{"compound": "amorphous Ga-Zn oxide (Ga:Zn = 5:1)", "system": "Ga atom (bonded to 5 O; 2.57 Å from the defect) at interstitial H (charge +1; as a hydroxyl; nearest metals Ga at 2.4 Å, Ga at 2.4 Å, Ga at 2.6 Å, Zn at 2.7 Å and Zn at 3.1 Å)", "method": "r²SCAN", "remark": "such values missed their lab check; a learned potential made the glass", "gallium-71 quadrupolar coupling C_Q [MHz]": 24.3, "quadrupole asymmetry parameter η": 0.55}
{"compound": "amorphous InGaO_x (In/Ga = 1/2)", "system": "Ga atom (bonded to 4 O; 2.88 Å from the defect) at interstitial H (charge -1; as H on metal; nearest metals Ga at 1.6 Å, Ga at 1.8 Å, Ga at 2.9 Å, Ga at 3.1 Å and In at 3.2 Å)", "method": "HSE06 on r2SCAN geometries", "remark": "such values missed their lab check; a learned potential made the glass; usually not the lowest form at this charge; includes a lasting rearrangement of the glass; the sign means little, as η is near 1", "gallium-71 quadrupolar coupling C_Q [MHz]": -8.1}
{"compound": "amorphous In-Ga-Zn oxide (In:Ga:Zn = 1:4:1)", "system": "Ga atom (bonded to 4 O; 3.90 Å from the defect) at interstitial H (charge -1; as a hydroxyl; nearest metals Ga at 2.5 Å, Ga at 2.6 Å, In at 2.8 Å, Ga at 2.8 Å and Ga at 3.6 Å)", "method": "LAK on r2SCAN geometries", "remark": "such values missed their lab check; a learned potential made the glass; metals trap two of the electrons, and in HSE06 such forms are almost never as stable as charge +1", "gallium-71 quadrupolar coupling C_Q [MHz]": 20.3}
{"compound": "Ga2O3 in the amorphous phase", "system": "Ga atom (neighbours O at 1.87, 1.93, 1.97 and 1.99 Å; H at 1.63 Å; nearest metal Ga at 3.02 Å; 1.63 Å from the defect) at interstitial H (charge -1; as H on metal; nearest metals Ga at 1.6 Å, Ga at 1.8 Å, Ga at 2.8 Å, Ga at 2.9 Å and Ga at 3.0 Å)", "method": "r²SCAN", "remark": "such values missed their lab check; a learned potential made the glass; usually not the lowest form at this charge", "gallium-71 quadrupolar coupling C_Q [MHz]": 29.0, "quadrupole asymmetry parameter η": 0.71}
{"compound": "amorphous GaZnO_x (Ga/Zn = 2/1)", "system": "Ga atom (bonded to 4 O; 3.63 Å from the defect) at interstitial H (charge -1; as H on metal; nearest metals Ga at 1.6 Å, Zn at 1.9 Å, Ga at 3.0 Å, Ga at 3.3 Å and Ga at 3.6 Å)", "method": "LAK on r2SCAN geometries", "remark": "such values missed their lab check; a learned potential made the glass; usually not the lowest form at this charge; includes a lasting rearrangement of the glass", "gallium-71 quadrupolar coupling C_Q [MHz]": 11.6}
{"compound": "amorphous InGaO_x (In/Ga = 1/5)", "system": "Ga atom (bonded to 4 O; 3.33 Å from the defect) at an O vacancy holding two H (charge 0; as two H on metals; the missing O was bonded to 3 Ga; nearest metals Ga at 2.0 Å, Ga at 2.1 Å, Ga at 2.5 Å, Ga at 3.4 Å and In at 3.5 Å)", "method": "r²SCAN", "remark": "such values missed their lab check; a learned potential made the glass", "gallium-71 quadrupolar coupling C_Q [MHz]": 15.0, "quadrupole asymmetry parameter η": 0.76}